First-principles data

r2SCAN+rVV10 predicts that ordered K0.5Na0.5AsTeO6 [P312, #149] has a bulk modulus of 75 GPa.
r2SCAN+rVV10 predicts that Ba(HF2)F [P42/mnm, #136] has a theoretical direct gap Eg^dir of 6.64 eV.
r2SCAN+U gives Ca4MgO5 [R-3m, #166] a theoretical E_gap of 4.10 eV.
PBE predicts that CeFe5P3 [Cmcm, #63] has a volume per atom of 13.2 Å³/atom.
r2SCAN+rVV10 gives RuBi2 [Pnnm, #58] an E_f of 0.06 eV/atom.
r2SCAN+D3 gives ordered SrZrTe0.5Se2.5 [P21/m, #11] a ρ of 5.46 g/cm³, a decomposition energy ΔEd (compound minus competing phases) of 23 meV/atom and a density of states at the Fermi level of 0.04 per eV per atom.
r2SCAN predicts that CoF4 (cobalt(IV) fluoride) [Cmce, #64] has an E_f of -1.72 eV/atom.
PBE gives MgNi3B2 [P6222, #180] an elastic shear modulus of 86.6 GPa and a Young's modulus of 226 GPa.
HSE06 predicts that CsCuAu2S2 [C2/m, #12] has a theoretical direct gap Eg^dir of 2.53 eV.
HSE06 predicts that Cu2GeTe3 (copper germanium telluride) [Cc, #9] has a theoretical E_gap of 0.20 eV.
r2SCAN+U fit to orders, Monte Carlo gives FeTaO4 (iron orthotantalate) [I41md, #109] (transition: Néel) a T_N from exchange constants fitted to spin-configuration energies of 171 K. Experimentally, FeTaO4 (P42/mnm) has a Néel temperature of 180 K.
r2SCAN+rVV10 gives CsBaSbP6 [P21/m, #11] (no spin) a ρ of 3.38 g/cm³ and a cohesive energy (E_coh) of 3.53 eV/atom.